Simulation summary

Compound & Symmetry & System & Method & Result \\
\hline
L12 TaCo$_3$ & Pm$\bar{3}$m, no. 221 & Ca-on-Ta substitution (CaTa), 1 of 8 replaced & HSE06 hybrid DFT & density of states N(E) averaged over approximately E$_F$ ± 0.4 eV 0.314 states/eV per atom \\
Pd$_3$Cu$_3$Au$_2$ & Cmmm, no. 65 & - & HSE06 hybrid DFT & density of states N(E) averaged over approximately E$_F$ ± 0.4 eV 0.273 states/eV per atom \\
Hf4NbMoC2N4 & P1 & - & HSE06 hybrid DFT & density of states N(E) averaged over approximately E$_F$ ± 0.4 eV 0.285 states/eV per atom; mixing energy relative to Hf$_4$NbMoN$_6$ and Hf$_4$NbMoC$_6$ in the Amm2 structure -6.588 meV per atom \\
cubic titanium carbide & - & Cr-on-Ti substitution (CrTi), Cr doping level: 6.25% & DFT-LDA & density of states N(E) averaged over approximately E$_F$ ± 0.4 eV 0.289 states/eV per atom \\